First-principles data

single-layer CuLaP₂Se₆ with the CuInP₂S₆ structure, in a form with the mobile ion in the middle plane, moved towards the other metal, on the polar form's lattice; LDA (remark: not checked against measurements); energy relative to the polar form: 135.45 meV per 10-atom cell